Computed values

Formula & Symmetry & System & Theory & Result \\
\hline
SrCaFeGeO$_{6}$ & F$\bar{4}$3m, no. 216 & using the SrCaFeSnO$_{6}$ cell parameters & hybrid DFT (HSE06) & electronic DOS in a window of about ±0.2 eV centered on the Fermi energy 0.194 states/eV per atom; spin polarization P close to the Fermi level 42.12 %; max. atomic spin moment m$_{s}$ 3.889 Bohr magnetons \\
Ti$_{3}$Co$_{2}$Au$_{3}$ & P$\bar{6}$2m, no. 189 & at 4 GPa & SCAN & electronic DOS in a window of about ±0.2 eV centered on the Fermi energy 0.682 states/eV per atom \\
Ba3CaSn2O9 & P-3m1 & - & MACE-MPA-0 (machine-learned potential) & elastic constant C$_{44}$ 58.46 GPa; ν (Hill average) 0.290; speed of sound (longitudinal, polycrystalline) 5.309 km/s; polycrystalline shear wave velocity 2.889 km/s; elastic Debye temperature θ$_{D}$ 382.6 K \\
C$_{3}$H$_{9}$ClPb & P2$_{1}$/m, no. 11 & - & r2SCAN+D3(BJ) & ΔE$_{f}$ -0.18 eV atom⁻¹ \\
Ba2SrRuS6 & I4/m & at 4.5 GPa & BEEF-vdW & net magnetic moment μ 0.00 μ_B/atom \\
LiZrCoPb & P4$_{2}$/mmc, no. 131 & - & DFT (r2SCAN) & net magnetic moment μ 0.15 μ_B/atom \\
Sc$_{2}$AsSb & R$\bar{3}$m, no. 166 & - & PET-OMAD-S (machine-learned potential) & elastic constant C$_{44}$ 63.89 GPa; ν (Hill average) 0.275; speed of sound (longitudinal, polycrystalline) 4.934 km/s; polycrystalline shear wave velocity 2.750 km/s; elastic Debye temperature θ$_{D}$ 325.3 K \\
In$_{2}$ZrSe$_{3}$ & P2$_{1}$/m, no. 11 & under biaxial strain of +2.4% in the (010) plane, other dimensions fixed & hybrid DFT (HSE06) & calculated VBM–CBM gap 0.58 eV \\